First-principles data

r2SCAN+rVV10 predicts that ZrSrNa2Cl8 in P2/m has an electron effective mass along b of 2.3 m_e and an electron effective mass along a direction 19° from [100] of 28 m_e. r²SCAN gives Mn2CaPN in Cmcm an electron mass parallel to the c-axis of 0.59 m_e, an electron effective mass along a of 1.2 m_e and an electron effective mass along b of 9.8 m_e. r2SCAN+rVV10 predicts that Sn4SF6 in Cmc21 has an electron effective mass along a of 1.2 m_e, an electron effective mass along b of 1.7 m_e and an electron mass parallel to the c-axis of 4.4 m_e. r2SCAN+U gives Ti2FeMnO6 in P1 an electron effective mass m* along a direction tilted 26° from the reciprocal axis b* of 3.8 m_e, an electron effective mass me* (44° off the b-axis) of 6.4 m_e and a me* at 25° from c of 9.2 m_e.